Calculated properties

Crystal  System  Theory  Remark  Energy change on moving the solute from a substitutional site in bulk CuAl2 to the most stable segregation site [eV]
substitutional In on Cu sites at the (112)[1-10] symmetric tilt grain boundary of θ-phase CuAl2  one segregated atom for every 0.83 nm² of boundary  RPBE  not checked against measurements  -0.48